Simulation summary

Within GFN1-xTB (tight binding), C7 Ge2 Hf1 Si4 (Cm) (remark: doubtful) is found to have an orientationally averaged effective hole mass (harmonic average) of 3.890 m₀. Within r2SCAN meta-GGA, ordered Mg0.75Hg0.25Se (P-43m) is found to have an orientationally averaged effective hole mass (harmonic average) of 0.427 m₀, a modulus of rigidity (Hill average) of 16.67 GPa, a Young's modulus (Voigt–Reuss–Hill average) of 45.01 GPa, a single-crystal elastic constant C11 of 62.64 GPa, a single-crystal elastic constant C12 of 43.80 GPa and a single-crystal elastic constant C44 of 24.42 GPa. Within AM05, Ga1 O7 Sc1 Si2 (C2) is found to have an orientationally averaged effective hole mass (harmonic average) of 2.081 m₀. Au1 Ba2 I1 O2 (R-3m) was studied in r2SCAN meta-GGA (remark: doubtful), where its orientationally averaged effective hole mass (harmonic average) equals 4.630 m₀.